Calculated properties

sillimanite (Al$_{2}$SiO$_{5}$), Cr-on-Si substitution, sublattice concentration 1/4 by r2SCAN -> net spin magnetic moment per cell 1.999 μ_B, highest spin moment of any atom 1.837 μ_B
TiPtSiGe(100) surface (Pmn2$_{1}$), 5.5 Å thick film by LDA -> computed band gap E$_{g}$ 0.00 eV
CdHg$_{2}$Zn$_{2}$Te$_{5}$ (Imm2) by r2SCAN -> electron effective mass 0.05 m_e
cristobalite-like boron phosphate by SCAN -> computed maximum bandgap in the neighbourhood of the Fermi energy 8.186 eV, computed electronic gap between occupied and empty levels 8.186 eV
chalcopyrite MgSiN2 (I-42d), (110) surface, 9.8 Å film by SCAN (remark: doubtful: it includes the strain energy of another functional's geometry) -> surface energy per unit area 2.26 J/m²
alpha-cristobalite SiO2 (P41212) by BLYP (remark: doubtful: it includes the strain energy of another functional's geometry) -> formation energy per atom -2.89 eV/atom; vs lab value: formation enthalpy = -909.5 kJ/mol (α-cristobalite, 298 K)
FeCo$_{4}$ (I4/mmm) by PBEsol -> computed band gap E$_{g}$ 0.00 eV
LaYGeO$_{5}$ (Pc), neutral H interstitial, 32-atom host supercell by HSE03 -> computed maximum bandgap in the neighbourhood of the Fermi energy 2.971 eV, computed electronic gap between occupied and empty levels 1.501 eV, net spin magnetic moment per cell 1 μ_B, highest spin moment of any atom 0.201 μ_B
PdNi$_{3}$ (P2$_{1}$/m) by MEAM (force field) -> lowest q = 0 optical phonon frequency ν$_{opt}$ (minus sign if imaginary) 139.2 cm⁻¹
GaBPAs (R3m) by r2SCAN -> a-axis length 3.604 Å, cell length c 18.10 Å
ordered Sn$_{0.25}$Si$_{0.75}$C (R3m) by PBE -> mean atomic volume 11.9 Å³/atom
TaNbAs$_{2}$O$_{10}$ (P4mm) by PBE (remark: doubtful) -> hole conductivity effective mass (directional harmonic mean) 2.671 m_e